formula	symmetry	system	method	remark	result
alpha-cristobalite SiO₂ (101) surface carrying 4.9 × 10¹⁴ single silanols/cm²	-	band of the Si-O stretch of O bonded to Hf and Si (mixed with the Hf-O stretch of O bonded to Hf and Si; one mode per cell) at the reacting site after the step Hf-O-H* + HfCl4 → Hf-O-HfCl3* + HCl (earlier: HfCl4 binds at O-H and loses Cl as HCl, then H2O replaces the grafted group's Cl with OH, releasing HCl (three times)), cell covering 1.6 square nanometres	r2SCAN+rVV10	such values missed their lab check in r2SCAN+rVV10; the product may have lower forms	harmonic normal-mode frequency 1029 cm⁻¹; harmonic wavenumber after deuteration (H → D) 1032 cm⁻¹
the aqueous reaction CH3C(O)OOH + Si(OH)(SiH3)3 → CH3COOH + Si(OH)(SiH3)2(OSiH3)	-	undissociated molecules at 1 mol/L in pure water, no explicit solvent	LC-ωPBE-D3(BJ)/SMD//B3LYP-D4	checked against only a few measurements	change in Gibbs energy on reaction at 25 °C -510.2 kJ/mol
β-Si₃N₄(0001) (6.0 NH₂/nm², 6.0 NH/nm²)	-	C atom (bonded to 3 H and C; one of 4 alike) of intact adsorbed Hf(OEt)4, adsorbed at an areal density of 0.67/nm²	PBEsol ΔSCF on r2SCAN+rVV10 geometries	its lab check passed, but had no case like this	C 1s core ionization energy (relative to the vacuum level of the surface with no adsorbate, calibrated using one experimental peak) 289.19 eV
(2×1)-reconstructed Si(100) carrying one Cl on every dimer atom	-	etch step (*Ge)SiCl3 + Cl(g) → *Ge• + SiCl4(g) (Cl• breaking the last Si-Ge back bond, from the Si side; once the site has reacted with 2 Cl2; Ge in place of three of the site's Si neighbours), simulation cell with a 1.18 nm² cross-section parallel to the surface	transition-state theory on HSE06-D3(BJ)//r2SCAN+rVV10	this method missed its lab check on barriers; a lower path may exist; includes the strain of a crowded layer; semilocal DFT tends to lower or remove radicals' barriers; without the halogen atom's spin-orbit coupling	log10 of the gas-surface reaction rate per open site in s⁻¹ at 1 Torr and 25 °C, gas phase as the initial state -1.5; log10 of the gas-surface reaction rate per open site in s⁻¹ at 1 Torr and 250 °C, gas phase as the initial state 1.2; log10 of the gas-surface reaction rate per open site in s⁻¹ at 1 Torr and 600 °C, gas phase as the initial state 2.7
adsorbed Si atom on Os/Si-terminated OsSi(110) (CsCl type)	-	bulk-terminated surface	RPBE	the same calculation in r2SCAN missed its lab check on pure metals' adatoms; this ideal face wouldn't be stable in equilibrium	Em (∥ [001]) 0.58 eV; migration barrier across [001] 0.27 eV
monoclinic HfO₂	P2₁/c	F_O, threefold-coordinated O site, -1 charge state, free-carrier scattering neglected, defect concentration 1×10²⁰ cm⁻³, directionally averaged	r2SCAN + T-matrix and Boltzmann transport	this method missed its lab check on dopants that give free carriers; the defect's scattering is probably a little low; the change in the bonds probably reaches beyond the atoms calculated; the host's anharmonic force constants fit less well than usual; sensitive to a small gap between the defect's levels	300 K lattice thermal conductivity with phonon MFPs boundary-limited to 20 nm 4.76 W/m-K; 300 K lattice thermal conductivity with phonon MFPs boundary-limited to 100 nm 7.18 W/m-K; 300 K lattice thermal conductivity with phonon MFPs boundary-limited to 1000 nm 9.94 W/m-K
polar orthorhombic HfO₂ (space group 29) with cation-site La at 18.8% and compensating O vacancies on 4.69% of the O sublattice	-	fully relaxed, one Hf₂₆La₆O₆₁ special quasirandom structure (SQS), single-domain, x_1 along the long axis and x_3 along P, with P referenced to fluorite	DFT (r2SCAN)	not checked against measurements; the polar phase is strongly distorted	second-order elastic constant C11 300 GPa; second-order elastic constant C22 336 GPa; second-order elastic constant C33 335 GPa; second-order elastic constant C23 124 GPa; second-order elastic constant C13 104 GPa; second-order elastic constant C12 113 GPa
perovskite-type SrHfO₃	-	(110) film, +2% biaxial epitaxial strain, Pnma, apc ≤ bpc	DFT (LDA)	not checked against measurements	lattice constant a 4.041 Å; b-axis length 4.041 Å; c lattice parameter 4.117 Å; formula-unit volume 67.17 Å³; average cation–anion–cation bond angle between linked octahedra 156.1 deg; maximum absolute deviation of the lattice angles α, β, γ from 90° 2.2 deg
Si-O bond-breaking reaction between H2O and SiF₃-OH in liquid water	-	in neat water with 3 additional explicit waters, associative route	ωB97M-V/SMD//B3LYP-D4	this method missed its lab check; in ωB97M-V/SMD it lies below a neighboring minimum, so is no barrier from that side	G_rel of the 2nd TS (H transfer, 25 °C, reference: reactants at infinite separation) 3.8 kJ/mol
gaseous SiH2(NMe3)	-	name: dihydrido(trimethylamine)silicon	ωB97M-V without VV10//ωB97X-D3(BJ)	not checked against measurements	average static electronic dipole polarizability 12.9 Å³
a-In–Ga–Zn–O with cation ratio In:Ga:Zn = 1:2:1	-	Ga atom (bonded to 4 O; to 5 O without the defect; 2.35 Å from the defect) at an O vacancy holding two H (charge 0; as two H on metals; the missing O was bonded to 1 Ga and 3 Zn; nearest metals Zn at 1.7 Å, Zn at 1.9 Å, Zn at 1.9 Å, Ga at 2.4 Å and In at 3.5 Å)	DFT (r2SCAN)	not checked against measurements; a learned potential made the glass; includes a lasting rearrangement of the glass; with the core hole its sign may differ	Ga 1s binding energy shift without final-state effects, relative to the Ga average in the defect-free film 0.03 eV; initial-state gallium 1s core-electron binding energy minus that of the same atom without the defect 0.59 eV
initially unpassivated iridium (111) surface with hydrogen adsorbed to an areal density of 5.2 atoms/nm²	-	simulation cell with a 0.76 nm² cross-section parallel to the surface	r2SCAN+rVV10	from a provisional projection	ICOHP_avg,before of retained Ir–Ir back bonds for surface Ir that ends up bonded to 1 added H -1.53 eV; ⟨ICOHP⟩ of intact Ir–Ir backbonds, after modification, surface Ir with 1 added H -1.41 eV